Compound & Case & Theory & Remark & Result \\
\hline
gaseous RhH(PF3)2⁺ & doublet, cation of: hydridobis(trifluorophosphine)rhodium & ωB97X-D3(BJ) & - & Rh-H distance 1.511 Å; Rh-P distance (center to ligand) 2.303 Å; H-Rh-P angle 83 degrees; P-Rh-P angle 165 degrees \\
gas-phase ligand-exchange reaction RhCl(CO)$_2$ + SiH(CH$_3$)$_3$ → RhH(CO)$_2$ + SiCl(CH$_3$)$_3$ & - & ωB97X-D3(BJ) & - & Rh-H distance (new bond in the first product) 1.52 Å; Rh-H Mayer bond order (new bond in the first product) 0.92; Hirshfeld charge on the Rh in the first product 0.08 e; Si-Cl distance (new bond in the second product) 2.08 Å; Si-Cl Mayer bond order (new bond in the second product) 1.09; Hirshfeld charge on the Si in the second product 0.39 e \\
gas-phase ligand-exchange reaction RhF$_6$ + SiH$_2$Cl$_2$ → RhHF$_5$ + SiHCl$_2$F & - & ωB97X-D3(BJ) & a species has a lower, rearranged form & Rh-H distance (new bond in the first product) 1.55 Å; Rh-H Mayer bond order (new bond in the first product) 0.82; Hirshfeld charge on the Rh in the first product 0.92 e \\
gas-phase ligand exchange Rh(C2H4)2(acac) + BH3 → RhH(C2H4)2 + BH2OC(CH3)(CHC(CH3)(O)) & acac: acetylacetonate & ωB97X-D3(BJ) & - & Rh-H distance (new bond in the first product) 1.50 Å; Rh-H Mayer bond order (new bond in the first product) 0.97; Hirshfeld charge on the Rh in the first product 0.31 e; B-O distance (new bond in the second product) 1.53 Å; B-O Mayer bond order (new bond in the second product) 1.58; Hirshfeld charge on the B in the second product 0.06 e \\
gas-phase ligand exchange Rh(acac)(cod) + AlH3 → RhH(cod) + AlH2(acac) & acac: acetylacetonate, cod: 1,5-cyclooctadiene & ωB97X-D3(BJ) & - & Rh-H distance (new bond in the first product) 1.59 Å; Rh-H Mayer bond order (new bond in the first product) 0.89; Hirshfeld charge on the Rh in the first product 0.26 e; Al-O distance (new bond in the second product) 1.84 Å; Al-O Mayer bond order (new bond in the second product) 1.38; Hirshfeld charge on the Al in the second product 0.41 e \\
gaseous RhH(CO)⁺ & doublet, cation of: carbonylhydridorhodium & ωB97X-D3(BJ) & - & Rh-H distance 1.501 Å; Rh-C distance 1.885 Å; C-Rh-H angle 81 degrees \\
gaseous RhH(PF3)4⁻ & doublet, anion of: hydridotetrakis(trifluorophosphine)rhodium & ωB97X-D3(BJ) & - & Rh-H distance 1.639 Å; shortest Rh-P distance (center to ligand) 2.164 Å; longest Rh-P distance (center to ligand) 2.488 Å; smallest H-Rh-P angle 84 degrees; largest H-Rh-P angle 179 degrees; smallest P-Rh-P angle 95 degrees \\
gaseous RhH(CO)3 & name: tricarbonylhydridorhodium & ωB97X-D3(BJ) & - & Rh-H distance 1.609 Å; shortest Rh-C distance (center to ligand) 1.923 Å; longest Rh-C distance (center to ligand) 1.948 Å; smallest C-Rh-C angle 99 degrees; largest C-Rh-C angle 162 degrees; smallest C-Rh-H angle 81 degrees \\
gas-phase ligand-exchange reaction Rh(CH$_2$CHCH$_2$)(CO)$_2$ + AlH$_3$ → RhH(CO)$_2$ + AlH$_2$(CH$_2$CHCH$_2$) & - & ωB97X-D3(BJ) & - & Rh-H distance (new bond in the first product) 1.52 Å; Rh-H Mayer bond order (new bond in the first product) 0.92; Hirshfeld charge on the Rh in the first product 0.08 e; Al-C distance (new bond in the second product) 2.01 Å; Al-C Mayer bond order (new bond in the second product) 1.56; Hirshfeld charge on the Al in the second product 0.39 e \\
gaseous RhHF2⁻ & doublet, anion of: difluorohydridorhodium & ωB97X-D3(BJ) & - & Rh-H distance 1.520 Å; Rh-F distance (center to ligand) 1.959 Å; F-Rh-F angle 171 degrees; F-Rh-H angle 94 degrees \\